{"compound": "interstitial O near the interface of amorphous HfO2 on amorphous InGaZnO4", "system": "6.1 Å into the amorphous InGaZnO4 from interface 1, bonded to 1 In + 1 O + 1 Zn at charge 0, bonded to 3 Ga + 1 In at charge -2", "method": "TASK", "remark": "one site in one model; a metastable level in HSE06; the same calculation in HSE06 missed its lab check", "(0/-1) charge transition level above the a-InGaZnO4 VBM [eV]": 1.47}
{"compound": "α-cristobalite SiO2(101) with 4.9 single Si-OH groups per nm²", "system": "reaction O-GaCl2* + H → O-GaCl* + HCl (ligand's removal by a hydrogen atom; following O-H* + GaCl3 → O-GaCl2* + HCl; the grafted Ga is bonded to one O and one OH of the surface), surface cell area 1.63 nm²", "method": "transition-state theory on HSE06-D3(BJ)//r²SCAN+rVV10", "remark": "not checked against measurements", "log10 of the number of barrier crossings per second per free site from the gas at 1 Torr, 100 °C": -0.5, "log10 of the number of barrier crossings per second per free site from the gas at 1 Torr, 200 °C": 0.8, "log10 of the number of barrier crossings per second per free site from the gas at 1 Torr, 300 °C": 1.6, "log10 of the number of barrier crossings per second per free site from the gas at 1 Torr, 400 °C": 2.3}
{"compound": "stibnite Sb2S3", "system": "substitutional Si on the Sb site, at the 4c position, 5 × S at ⟨d⟩ = 2.70 Å", "method": "HSE06", "remark": "not checked against measurements", "(+/−) CTL above the VBM [eV]": 1.44, "(+/−) CTL below the CBM [eV]": 0.40}
{"compound": "bare Pt(111)", "system": "ordered monolayer of the thiol C12H23F3S (R-SH → RS* + ½ H2, R = 12,12,12-trifluorododecyl), 3.75 molecules per nm², 1 per cell", "method": "rev-vdW-DF2", "remark": "this kind of calculation missed its lab check; such changes were mostly too negative", "change in work function after coating (Δφ) [eV]": -1.02}